At the DFT-PBEsol level, CaSc₂TiO₆ (space group R-3, no. 148) (remark: without LO-TO splitting) shows a highest Γ-point phonon frequency of 634 cm^-1.